Computed values

formula, space group, system, method, remark, result, measured
SrRhGa, P4/nmm, biaxially strained by -1.5% in the (001) plane, DFT (LDA), -, "density of states within about 0.2 eV of the Fermi level 0.352 states/eV per atom; energy relative to the unstrained cell 4.215 meV/atom; mean in-plane stress, positive in tension -1.945 GPa", -
SrAgSi3, I4mm, -, AM05, -, density of states within about 0.2 eV of the Fermi level 0.235 states/eV per atom, -
HfTiTe4, P2/m, -, r²SCAN+D3(BJ), -, density of states within about 0.2 eV of the Fermi level 0.323 states/eV per atom, -
La4Zn2O, I4/mmm, -, DFT-HSE06, -, density of states within about 0.2 eV of the Fermi level 0.293 states/eV per atom; shear modulus (Hill average) 24.19 GPa; Young's modulus (Hill average) 63.52 GPa; elastic constant C11 105.1 GPa; elastic constant C12 26.35 GPa; elastic constant C13 39.54 GPa, -
Ca2PdAuP2, P-6m2, -, MS1, -, density of states within about 0.2 eV of the Fermi level 0.164 states/eV per atom, -
TiCuB, Cmcm, -, BEEF-vdW, -, density of states within about 0.2 eV of the Fermi level 0.371 states/eV per atom, -
XA-type Fe2CoSi, -, -, DFT-r2SCAN, -, density of states within about 0.2 eV of the Fermi level 0.519 states/eV per atom; mean Fermi velocity 3.848 10⁵ m/s; spin polarisation near the Fermi level -7.31 %; largest spin moment on one atom 2.825 μB, -
Sc4CO, P2/m, -, DFT-r2SCAN, "doubtful: the cells may differ in a second way, such as a distortion that only some of them made, so their differences needn't come from the stated change", "density of states within about 0.2 eV of the Fermi level 0.888 states/eV per atom; Drude plasma energy (mean over directions) 2.838 eV; resistivity times mean free path, ρλ (mean over directions) 15.91 10⁻¹⁶ Ω m²", -
dititanium nitride (Ti2N), P-3m1, lattice parameters set to Hf2N values, HSE12s, -, density of states within about 0.2 eV of the Fermi level 0.588 states/eV per atom; mean Fermi velocity 3.241 10⁵ m/s, -
Mo3WN2, Pmm2, +2% uniaxial deformation along [001], DFT (LDA), -, density of states within about 0.2 eV of the Fermi level 0.389 states/eV per atom, -
AlB2-type niobium diboride, -, -, MS-B86bl, -, density of states within about 0.2 eV of the Fermi level 0.338 states/eV per atom; mean Fermi velocity 8.399 10⁵ m/s, -
211 MAX phase Ta2AlC, -, "-3% biaxial strain in (11-20), no Poisson relaxation", DFT-HSE06, -, "density of states within about 0.2 eV of the Fermi level 0.247 states/eV per atom; energy relative to the unstrained cell 42.73 meV/atom; mean in-plane stress, positive in tension -17.09 GPa", -
Sc2GeO4, R-3m, -, rVV10, -, density of states within about 0.2 eV of the Fermi level 0.336 states/eV per atom, -
SnTe, Pnma, at 4 GPa, DFT (LDA), -, density of states within about 0.2 eV of the Fermi level 0.077 states/eV per atom, -
awaruite (Ni3Fe), -, -, DFT-HSE06, -, density of states within about 0.2 eV of the Fermi level 0.172 states/eV per atom; spin polarisation near the Fermi level 29.34 %; largest spin moment on one atom 3.569 μB, "ordered moment = 3 μB (for Fe, ordered alloy, approximate value, neutron scattering)"
Ba4Zn, I4/m, -, DFT-PBEsol, -, density of states within about 0.2 eV of the Fermi level 1.240 states/eV per atom, -